solid Zn(C4H11NO)(acac)2 (C4H11NO has SMILES CN(C)CCO), molecular crystal, space group P-1, Z = 2 in the primitive cell by PBE0-D4//rev-vdW-DF2 (remark: the same calculation in rev-vdW-DF2 missed its lab check on differences between like compounds) -> vibrationless sublimation energy Δ_subE at 0 K 134.6 kJ/mol, ΔH_sub(298 K) estimated as ΔE_static − 2RT 129.6 kJ/mol, D4 dispersion correction to the static sublimation energy 117.8 kJ/mol
a-InGaZnO (In:Ga:Zn = 2:1:1), H atom (neighbours Ga at 1.56 Å (which has 3 O), Zn at 1.88 Å (3 O); nearest O at 2.67 and 2.69 Å; H at 2.16 Å) at an O vacancy holding two H (charge 0; as two H on metals; the missing O was bonded to 2 Ga and 1 Zn; nearest metals Ga at 1.9 Å, Zn at 1.9 Å, Ga at 2.2 Å, Ga at 2.8 Å and In at 3.6 Å) by r²SCAN (remark: such values missed their lab check, which had only other elements; a learned potential made the glass; includes a lasting rearrangement of the glass) -> ²H quadrupole coupling constant C_Q 0.079 MHz, asymmetry ηQ of the quadrupole coupling tensor 0.28
Ge (Fd-3m) with Bi on 0.781% of the Ge sites (3.4×10²⁰ cm⁻³), periodic array of neutral dopants, at the undoped r2SCAN lattice, no spin-orbit coupling, conduction band edge taken at L by r²SCAN (remark: not checked against measurements) -> EF − EC (rigid-band approximation, undoped host at the same electron concentration) 0.291 eV, rigid-band DOS at EF of the host at the same n-type carrier concentration 1.9e+21 per eV per cm³
S diffusion along the Σ11 [1-10] symmetric tilt boundary with a (113) boundary plane in fcc Rh by PBEsol (remark: the same calculation in r2SCAN missed its lab check) -> E_seg relative to the most stable bulk Rh site (negative = bound) -0.68 eV
amorphous In-Ga oxide (In:Ga = 3:1), O atom (neighbours In at 2.11 Å (which has 5 O), In at 2.11 Å (6 O), In at 2.22 Å (6 O)), defect-free, quenched sample 4, 1 eV broadening, energy scale calibrated to ZnO's measured peak by LAK with a full core hole on r2SCAN geometries (remark: not checked against measurements; a learned potential made the glass) -> O K-edge σ_abs at peak 1 of 2 1.11 Mb, cross section at the 2nd of 2 maxima in the O K-edge NEXAFS 0.66 Mb
H at an interstitial site in amorphous In-Ga-Zn oxide (In:Ga:Zn = 1:4:1 at. ratio), hydroxyl on Ga and In (O–metal distances 1.87 and 2.37 Å in that order), charge -1, closest O to H outside the hydroxyl at 2.38 Å by r²SCAN (remark: a learned potential made the glass; this method's wavenumbers just missed their lab check) -> O-H stretching vibration wavenumber without anharmonic correction 3685 1/cm, O-H bond length 0.970 Å, q_Bader(H) 0.61 e
CHCCCH on the silicon-terminated IrSi(011) surface, Miller index referred to axes b < a < c by RPBE//rev-vdW-DF2 (remark: the same calculation in rev-vdW-DF2 missed its lab check) -> Ead (negative = bound) -2.00 eV, formation energy referenced to gas-phase CH₄ and H₂ 7.01 eV
diamond cubic Si in Fd-3m, complex of a B substitutional and the F interstitial, charge-state-specific ground-state geometry by HSE06 -> lowest principal value of the force dipole tensor at defect charge q = 0 (positive when it dilates the crystal) -7.6 eV, intermediate eigenvalue of the elastic dipole tensor in charge state 0 (positive for lattice expansion) -7.1 eV, P1 in the 0 charge state (elastic dipole principal values ordered P1 ≥ P2 ≥ P3, positive for dilatation of the crystal) 5.5 eV
α-Al₂O₃ in R-3c, C-for-Al substitution, charge -1, C3 symmetry, atom: the defect's C, with 3 O and 1 Al as neighbours by r²SCAN (remark: further local modes may be missing) -> largest wavenumber from the one-atom partial Hessian (rest of the lattice frozen) 875 1/cm, ν̃_E (intermediate-stiffness axis, all other atoms fixed) 720 1/cm, Einstein-oscillator wavenumber ν̃_E for one atom vibrating along its axis of smallest force constant in an otherwise rigid lattice 717 1/cm
hydroxylated α-cristobalite SiO₂(101) (single silanols, 4.9 OH/nm²), Ga atom (in Cl3GaHHfO2; bonded to 2 O, and to 2 O of the surface) of the adsorbed product of the step Ga-O-H* + HfCl4 → Ga-O-HfCl3* + HCl (earlier: GaMe3 binds at O-H and loses Me as CH4, then H2O replaces the grafted group's Me with OH, releasing CH4 (twice)), coverage = 0.61/nm2 by PBEsol ΔSCF on r2SCAN+rVV10 geometries (remark: not checked against measurements; the product may have lower forms) -> Ga 2p3/2 core-level shift with respect to Ga bound to 3 C in gaseous Ga(CH3)3 0.72 eV
H/Ru(0001) with 15.9 H atoms nm⁻² adsorbed on the originally clean surface, lateral cell area of 0.76 nm² by r2SCAN+rVV10 -> number of severed backbonds in the slab cell 0.0
Ga₂O₃ in C2/m, β-Ga2O3 structure type with b < c < a and β = 104°, under (100) biaxial tension, equal in-plane strains, zero out-of-plane normal stress by RPBE (remark: past the first instability in r2SCAN) -> in-plane Cauchy stress (σ1 + σ2)/2 under 6.8% biaxial strain 9.83 GPa, in-plane Cauchy stress (σ1 + σ2)/2 under 7.4% biaxial strain 9.77 GPa, in-plane Cauchy stress (σ1 + σ2)/2 under 8% biaxial strain 9.09 GPa
zinc blende GaSb in F-43m, Te-for-Sb substitution, charge state +1 by r²SCAN -> direction-independent on-site spring constant k of tellurium 6.5 eV/Å²
the gas-phase dissociative electron attachment e⁻ + NEt3 → CH3CH2N(CH2CH2)CH2CH3 + H⁻, parent molecule: triethylamine by r2SCAN-D4//ωB97X-D3(BJ) (remark: not checked against measurements) -> thermochemical threshold Eth(0 K) 3.36 eV
Cu + Cd system (two neutral atoms in free space), state: lowest found, energy reference: free atoms by scalar-relativistic ωB97M-V (remark: not checked against measurements) -> interaction energy at a separation of 2.2 Å -0.096 eV, interaction energy at a separation of 2.4 Å -0.474 eV
InGaZnO₄ (space group R3m) doped with 3.1×10²¹ cm⁻³ Mg on 25% of the Zn sites, crystal with separate Ga and Zn layers, neutral dopants in a periodic supercell, undoped r2SCAN lattice parameters, without SOC by r²SCAN (remark: not checked against measurements) -> conduction band velocity renormalization v/v_undoped at the nominal Fermi level for one electron per dopant (corrected for Brillouin-zone folding) 1, spectral weight of the unfolded conduction band at the level corresponding to one electron per dopant 99 %, magnesium admixture in the conduction band at the level reached if each dopant gave one electron 0.5 %, fraction of the conduction band on the replaced host atom prior to doping, at the filling level for one electron per dopant 1.9 %
fourth intermediate in the aqueous cleavage of the Si-N bond of Si(NH2)2F-NHSiH3 (a cluster model of silicon nitride) by water, 3 further explicit waters, in pure water, associative path; at this point: adduct by B3LYP-D4/C-PCM -> interatomic distance r(Si-N) for the bond to the departing group 1.997 Å, interatomic distance between Si and O in the new bond 1.599 Å, bond angle between the newly attached and departing groups 93 degrees
reaction IrO(OH)₂(g) + e⁻ → Ir(OH)₂⁺(g) + O(g) + 2e⁻ by ωB97M-V//ωB97X-D3(BJ) (remark: not checked against measurements; includes a large, rough spin-orbit shift) -> thermochemical threshold Eth(0 K) 13.23 eV
CuAl2 in I4/mcm, free-standing 1.7 nm thick (100) film, 17 atomic layers, both faces Al-terminated and cut 1.09 Å above the next Al layer by RPBE on rescaled r2SCAN geometries (remark: this method missed its lab check on elements' work functions) -> WF 4.32 eV
baddeleyite-type HfO₂, complex of a F-for-O substitution and an O vacancy defect, at O sites with 3 Hf neighbors (average 2.08 Å) and 3 Hf neighbors (average 2.08 Å), spin moment 1 μB in the +2 charge state and 0 μB in the +1 charge state, with the +1 charge state in a metastable structure by HSE06 + one-dimensional multiphonon theory (remark: the pair isn't bound at some charges; other routes probably dominate; such values missed their lab check badly, and real capture can be far faster) -> electron trapping cross-section at 300 K, direct multiphonon mechanism, trap charge +2 before capture 5.8e-17 cm², electron trapping cross-section at 150 K, direct multiphonon mechanism, trap charge +2 before capture 4.3e-17 cm², electron trapping cross-section at 450 K, direct multiphonon mechanism, trap charge +2 before capture 8.6e-17 cm², electron capture coefficient Cn at 300 K by direct multiphonon capture, initial charge state +2 5.4e-10 cm³/s, activation energy of the electron capture cross-section near 300 K, charge state +2 0.02 eV
4H-SiC (P63mc) doped with germanium to 1.0×10²¹ cm⁻³ (2.08% of the silicon sites), neutral impurity under periodic boundary conditions, hexagonal-layer site surrounded by 4 C, site-symmetry group 3m, cell held at the undoped r2SCAN lattice, without spin-orbit coupling by TASK on r2SCAN geometries (remark: the same calculation in HSE06 missed its lab check; another form is close in energy, and other methods may prefer it) -> calculated change in Eg with doping (host-like valence edge to host-like conduction edge) 0.012 eV
Pca2_1 HfO₂:(La,Ge) with 12.5% La and 6.25% Ge on the cation sublattice and 3.12% charge-compensating V_O on the O sublattice, relaxed lattice parameters and positions (zero stress), one Hf₂₆La₄Ge₂O₆₂ SQS, no configurational averaging by r2SCAN+rVV10 (remark: the polar phase is strongly distorted) -> effective coordination number (ECN) of La 6.6, average bond length of La 2.410 Å, effective coordination number (ECN) of Hf 6.2, average bond length of Hf 2.112 Å, effective coordination number (ECN) of Ge 4.7, average bond length of Ge 1.853 Å
a-InGaZnO (In:Ga:Zn = 1:1:4), O atom (bonded to 4 Zn; 3.11 Å from the defect) at an O vacancy (charge 0; the missing O was bonded to 1 Ga and 3 Zn; nearest metals Zn at 1.5 Å, Ga at 1.6 Å, Zn at 2.2 Å, Zn at 2.6 Å and Zn at 2.8 Å) by LAK on r2SCAN geometries (remark: such values missed their lab check; a learned potential made the glass; includes a lasting rearrangement of the glass) -> NQCC C_Q for ¹⁷O 2.53 MHz
β-Si₃N₄ in P6₃/m, complex of an Al-for-Si substitution and a N vacancy defect, charge 0, on the N site with 3 Si at 1.73 Å, atom: Si with 3 N at 1.73 to 1.75 Å, 1.7 Å from the defect by r²SCAN (remark: the vacancy's electrons may be shared out unevenly) -> QTAIM atomic charge of Si in the ground state 2.24 e, change in Si Bader charge relative to the perfect crystal -0.84 e
H-H bond scission in adsorbed H₂ to give 2 H* on Ir(111) precovered by 7.8 F nm⁻², simulation cell of 1.03 nm² in the surface plane by RPBE//rev-vdW-DF2 (remark: it binds differently on the clean surface; the clean surface's value is doubtful) -> TS energy shift, covered minus clean surface, gas-referenced -0.56 eV
H interstitial in an amorphous Ga-Zn mixed oxide (Ga:Zn = 1:1 by moles of metal) by HISS (remark: a learned potential made the glass; leaves out levels buried in the valence band) -> std. dev. over sites of the occupied H KS level, charge -1 0.28 eV
HI adsorbed on the clean NiAl(110) surface, adsorbed as the whole molecule, 1.08 per square nanometre by r2SCAN+rVV10 (remark: at best metastable, as a reacted form is lower in r2SCAN+rVV10) -> net atoms-in-molecules (Bader) charge on the adsorbate -0.18 e, ΔΦ 0.38 eV
aqueous-phase reaction of HF₂⁻ with GeH₂F-GeH₃ (Ge cluster model) that breaks the Ge-Ge bond, with 3 extra explicit water molecules and 1 M etchant, via an associative route by PBE0-D3(BJ)/SMD//B3LYP-D4 (remark: this method missed its lab check; the change with temperature is unreliable; ωB97M-V's barriers for Ge and SiGe are far above those from measured etch rates) -> log10 of the Eyring rate constant per bond (s⁻¹) at 80 °C and 1 M etchant -8.6
LaPdCd₂ in Cmcm, b > c > a by r²SCAN -> a-axis lattice constant 4.331 Å, length of lattice vector b 10.133 Å, length of lattice vector c 8.474 Å
asymmetric 61.9° grain boundary (1 -5 5)/(-7 -1 1) (Σ17) in CsCl-type IrAl by r2SCAN + Landauer transport (remark: this method missed its lab check on pure metals' clean boundaries; may not be converged) -> RA 9.51 fΩ m², R̄ (incident from (1 -5 5) grain) 74.6 %, R̄ (incident from (-7 -1 1) grain) 75.4 %, ballistic Landauer conductance per unit area 0.07890 ×10¹⁵ S/m²
SiO₂/Si₀.₇₅Ge₀.₂₅(001) system with the in-plane lattice parameter fixed to that of Si, Si vacancy (charge -2; 4.8 Å into the Si0.75Ge0.25 from the interface; nearest its centre are Ge at 1.8 Å, Si at 2.1 Å and Si at 2.1 Å) in a stack by PBEsol on HSE06 geometries (remark: atoms' shifts narrowly missed their lab check; one small model of the interface; the alloy is an ordered stand-in) -> defect-induced Ge 2p core-level binding energy shift (initial-state approximation, single atom at 3.7 Å from the defect centre, lower-valued of 2 groups there) -0.68 eV, initial-state Ge 2p core-electron binding energy shift (ΔCEBE) induced by the defect on one atom lying 3.7 Å from its centre, the higher in value of 2 classes at that radius -0.52 eV, defect-induced initial-state ΔEB(Si 2p) for one atom at a distance of 3.7 Å from the defect center -0.62 eV, mean initial-state Si 2p core-electron binding energy shift (ΔCEBE) induced by the defect on 2 atoms lying 3.8 Å from its centre, the lower in value of 2 classes at that radius -0.64 eV, initial-state Si 2p core-electron binding energy shift (ΔCEBE) induced by the defect on one atom lying 3.8 Å from its centre, the higher in value of 2 classes at that radius -0.53 eV, defect-induced initial-state ΔEB(Si 2p) for one atom at a distance of 3.9 Å from the defect center -0.66 eV
Al(CH₃)F on Al-terminated γ-TiAl(110) by RPBE//rev-vdW-DF2 (remark: the same calculation in rev-vdW-DF2 missed its lab check) -> ΔE_form (ref. Al(s), CH₄(g), HF(g), H₂(g)) -1.54 eV